First-principles data

Formula	Space group	System	Method	Result
cubic perovskite NiTlF3	-	-	DFT-r2SCAN	volume 13.6 Å3/atom
Ni3Ti2LiSb3	Imm2, No. 44	without spin polarization	DFT-PBE	volume 17.4 Å3/atom
Mg2SrAs2	P-3m1, No. 164	without spin polarization	DFT-r2SCAN	D_calc 3.80 g/cm³; cohesive energy of the solid 3.35 eV/atom
Cu2ZnMn3O8	R-3m	-	r2SCAN+rVV10	magnetic moment 0.64 μB per atom